Simulation summary

compound	system	method	remark	result
orthorhombic Ag3Sn(100) on top of hexagonal SrTa4O11(11-20)	-	r2SCAN+rVV10 with HSE06 band edges	this method failed a lab check: a barrier's change between two metals on one substrate	electron barrier 1.46 eV; hole barrier 3.45 eV
Si(111) covered by Ru2Si, with segregated Ga	-	r2SCAN with HSE06 band edges	this method failed its lab check	electron barrier 0.71 eV; hole barrier 0.40 eV
WSi2 on O-terminated diamond(110)	-	r2SCAN with HSE06 band edges	this method failed its lab check	electron barrier 3.66 eV; hole barrier 1.64 eV
I4/m Ti5Se4(100) on Pna21 MgSiN2(010)	-	r2SCAN+rVV10 with HSE06 band edges	this method failed a lab check: a barrier's change between two metals on one substrate	electron barrier 2.70 eV; hole barrier 2.88 eV
413 MAX phase AlTi4N3(0001) on top of rosiaite-type PbSb2O6(11-20)	-	r2SCAN+rVV10 with HSE06 band edges	this method failed a lab check: a barrier's change between two metals on one substrate	electron barrier 0.26 eV; hole barrier 2.96 eV
In2AsP(001) covered by Pt5Ga3	-	r2SCAN with HSE06 band edges	this method failed its lab check	electron barrier 0.03 eV; hole barrier 0.72 eV
substitutional As on the Si site at the C49-TiSi2(021)/Si(110) interface	1.19·10¹⁴ at./cm²	DFT-r2SCAN	an idealized interface; this method failed its lab check	electron barrier 0.28 eV; hole barrier 0.50 eV
CdTe(110) covered by LaGe	-	r2SCAN with HSE06 band edges	this method failed its lab check	electron barrier -0.19 eV; hole barrier 1.43 eV
tetragonal HfSiS(001) on top of cubic InP(110)	-	r2SCAN+rVV10 with HSE06 band edges	this method failed a lab check: a barrier's change between two metals on one substrate	electron barrier 0.47 eV; hole barrier 0.91 eV
P6/mmm MgB2(0001) on P42/mnm MnF2(100)	-	r2SCAN+rVV10 with HSE06 band edges	this method failed a lab check: a barrier's change between two metals on one substrate	electron barrier 1.00 eV; hole barrier 3.82 eV
Ca0.8Si0.2O1.03N0.11/4H-SiC interface	-	r2SCAN with hybrid band edges	a learned potential made the glass; this method failed a lab check: barrier for electrons	electron barrier 0.402 eV
SiGe(001) covered by AuIn2	-	r2SCAN with HSE06 band edges	this method failed its lab check	electron barrier 0.80 eV; hole barrier 0.23 eV